[B3LYP-D4/C-PCM] intermediate in the aqueous cleavage of the Si-Si bond of Si(OH)2F-SiH3 (a cluster model of silicon) by HF, 3 further explicit waters, etchant at 1 mol/L, associative path; at this point: adduct: interatomic distance r(Si-Si) for the bond to the departing group = 2.348 angstrom